{"formula": "Nb4Pt", "sg": "C2/m", "xc": "r2SCAN", "formation enthalpy [eV/atom]": -0.26}
{"formula": "HfZr5In6", "sg": "Immm", "xc": "r2SCAN", "formation enthalpy [eV/atom]": -0.41}
{"formula": "Heusler Co2VAl", "xc": "r2SCAN", "formation enthalpy [eV/atom]": -0.44}
{"formula": "Ti6Sn2C", "sg": "Fm-3m", "xc": "r2SCAN", "formation enthalpy [eV/atom]": -0.52}
{"formula": "Eu2SnS4", "sg": "Pbam", "xc": "r2SCAN+rVV10", "formation enthalpy [eV/atom]": -1.69}
{"formula": "Li2PaSnCl8", "sg": "P-1", "xc": "r2SCAN+rVV10", "formation enthalpy [eV/atom]": -1.91}
{"formula": "NbCoNiB2", "sg": "I-4m2", "xc": "r2SCAN", "formation enthalpy [eV/atom]": -0.52}
{"formula": "C21H16OS", "sg": "P-1", "xc": "r2SCAN+rVV10", "formation enthalpy [eV/atom]": -0.02}
{"formula": "Am2AtBr3", "sg": "P6_3mc", "xc": "r2SCAN+rVV10", "formation enthalpy [eV/atom]": -1.84}
{"formula": "CaRh6Sn3Si", "sg": "P-6m2", "xc": "r2SCAN", "formation enthalpy [eV/atom]": -0.65}
{"formula": "Ru4PdAl5", "sg": "P4/mmm", "xc": "r2SCAN", "formation enthalpy [eV/atom]": -0.79}
{"formula": "La2GaSn8", "sg": "P4/mmm", "xc": "r2SCAN", "formation enthalpy [eV/atom]": -0.31}